Calculated properties

gallium aluminum nitride GaAlN2 [P3m1, #156], ordered P3m1 structure with 33% unlike-atom pairs
functional: PET-OMAD-S+D3(BJ) (machine-learned potential)
total energy minus that of the P3m1 configuration in which 17% of pairs are unlike: 0.512 meV per atom

Ga2AlN3 [P3m1], P3m1 order with 33% unlike pairs
functional: TPSS
remark: doubtful: it includes the strain energy of another functional's geometry
total energy minus that of the P3m1 configuration in which 17% of pairs are unlike: 0.374 meV per atom

gallium aluminum nitride GaAl2N3 [P6_3mc, #186]
functional: DFT (LDA)
total energy minus that of the P3m1 configuration in which 17% of pairs are unlike: 1.084 meV per atom

indium aluminum phosphide InAlP2 [P3m1, #156], ordered P3m1 structure with 33% unlike-atom pairs
functional: PBEsol+SOC
remark: doubtful: it includes the strain energy of another functional's geometry
total energy minus that of the P3m1 configuration in which 17% of pairs are unlike: -1.788 meV per atom

In2PAs [P3m1, #156], ordered P3m1 structure with 33% unlike-atom pairs
functional: GFN1-xTB (tight binding)
total energy minus that of the P3m1 configuration in which 17% of pairs are unlike: -2.574 meV per atom

yttrium scandium aluminum nitride YSc3Al2N6 [P3m1, #156], ordered P3m1 structure with 25% unlike-atom pairs
functional: DFT (PBE)
total energy minus that of the P3m1 configuration in which 17% of pairs are unlike: 1.416 meV per atom

Sc2GaN3 [P63/mmc]
functional: DFT (PBEsol)
total energy minus that of the P3m1 configuration in which 17% of pairs are unlike: -8.363 meV per atom

niobium tungsten carbide NbW2C3 [P-6m2, #187], ordered P3m1 structure with 33% unlike-atom pairs
functional: PW91
remark: doubtful: the cells may differ in a second way, such as a distortion that only some of them made, so their differences needn't come from the stated change
total energy minus that of the P3m1 configuration in which 17% of pairs are unlike: -411.6 meV per atom

gallium aluminum antimonide Ga2AlSb3 [P3m1, #156], ordered P3m1 structure with 33% unlike-atom pairs
functional: r2SCANh
remark: doubtful: it includes the strain energy of another functional's geometry
total energy minus that of the P3m1 configuration in which 17% of pairs are unlike: 1.480 meV per atom

SnSiGe2 [R3m]
functional: GFN1-xTB (tight binding)
total energy minus that of the P3m1 configuration in which 17% of pairs are unlike: -25.15 meV per atom

Mg2ZnO3 [P63mc]
functional: MACE-MPA-0 (machine-learned potential)
total energy minus that of the P3m1 configuration in which 17% of pairs are unlike: -2.508 meV per atom

MgZnO2 [P3m1], P3m1 order with 33% unlike pairs
functional: DFT (r2SCAN)
total energy minus that of the P3m1 configuration in which 17% of pairs are unlike: -1.681 meV per atom

Ga3PAs2 [P3m1], P3m1 order with 33% unlike pairs
functional: PET-MAD-S 1.6+D3(BJ) (machine-learned potential)
total energy minus that of the P3m1 configuration in which 17% of pairs are unlike: 1.360 meV per atom

GaAlAs2 [P3m1], P3m1 order with 33% unlike pairs
functional: DFT (PBE)
total energy minus that of the P3m1 configuration in which 17% of pairs are unlike: 0.680 meV per atom

Ga4Se3S [P3m1, #156], ordered P3m1 structure with 0% unlike-atom pairs
functional: PBEsol+D3
remark: doubtful: it includes the strain energy of another functional's geometry
total energy minus that of the P3m1 configuration in which 17% of pairs are unlike: -0.023 meV per atom

In4Se3S [P3m1, #156], ordered P3m1 structure with 0% unlike-atom pairs
functional: SCAN
remark: doubtful: it includes the strain energy of another functional's geometry
total energy minus that of the P3m1 configuration in which 17% of pairs are unlike: -0.006 meV per atom